compound; case; functional; remark; result
(Zn, Ta) co-doped BaTiO₃ perovskite (1 Zn and 2 Ta on Ti sites per 8 f.u.); lowest arrangement found, stress-free, space group Cm; r2SCAN+rVV10; not checked against measurements; "mean Ba–X distance (X = bonded atom) 2.851 Å; shortest Ba–ligand distance 2.732 Å; effective coordination number (ECN) of barium 11.9; maximum displacement d_max of Ba from its ideal site 0.13 Å; mean Zn–X distance (X = bonded atom) 2.115 Å; shortest Zn–ligand distance 2.097 Å"
(Al, Ta) co-doped BaZrO₃ perovskite (1 Al and 1 Ta on Zr sites per 8 f.u.); lowest arrangement found, stress-free, space group Pm-3m; r2SCAN+rVV10; not checked against measurements; "mean Ba–X distance (X = bonded atom) 2.923 Å; shortest Ba–ligand distance 2.839 Å; effective coordination number (ECN) of barium 11.8; maximum displacement d_max of Ba from its ideal site 0.11 Å; mean Zr–X distance (X = bonded atom) 2.092 Å; shortest Zr–ligand distance 2.065 Å"